First-principles data

ordered VTe<sub>0.5</sub>Se<sub>1.5</sub> (space group P-6m2); r2SCAN+rVV10; DOS at the Fermi level (SOC included): 0.11 per eV per atom